Calculated properties

## gold dialuminide [Fm-3m], Ca in solid solution, chemical potentials bounded by the elemental phases or spontaneous vacancy formation, competing compounds not considered
optB86b-vdW on r2SCAN geometries results
remark: the same calculation in r2SCAN missed its lab check; may not be converged with the cell's size; this route is in doubt
equilibrium activation energy for diffusion by the Al vacancy mechanism, relative to its most stable site (Au-rich limit): 1.53 eV
equilibrium activation energy for diffusion by the Al vacancy mechanism, relative to its most stable site (Al-rich limit): 2.19 eV